Computed values

Task: estimate the r2SCAN on HSE06 geometries result for a pair made of Mg on the Zr site and interstitial H (Mg_Zr–H_i) in baddeleyite (zirconium oxide) (charge 0, spin 1/2, about C1 symmetry, nucleus: Zr with 7 O at 2.05 to 2.31 Å, 2.12 Å from the atom with the most spin) (remark: this charge is never the stable one; the isotropic part lacks core polarization; in a test radical the isotropic part was over 25% off the all-electron value).
Answer: ⁹¹Zr dipolar hyperfine term T (A∥ = a_iso + 2T) 0.41 MHz

Q: What does DD-PBE0 on HSE06 geometries give for Ga on Hf's site next to W on Hf's site in HfZrO4 (Pc) (polar orthorhombic phase, Hf and Zr in alternate (001) planes, charge -2, spin 3/2, about C1 symmetry, nucleus: Zr with 7 O at 2.04 to 2.25 Å, 3.43 Å from the atom with the most spin) (remark: hardly checked against measurements for such a metal; the isotropic part lacks core polarization)?
A: The ⁹¹Zr dipolar hyperfine term T (A∥ = a_iso + 2T) is 0.28 MHz.